Calculated properties

formula, space group, case, theory, Néel point calculated by the linear-response method [K], measured
α-MnS, Fm-3m, transition: Néel, "r2SCAN linear response, Monte Carlo", 182, Néel temperature 165 K (fcc lattice of Mn ions)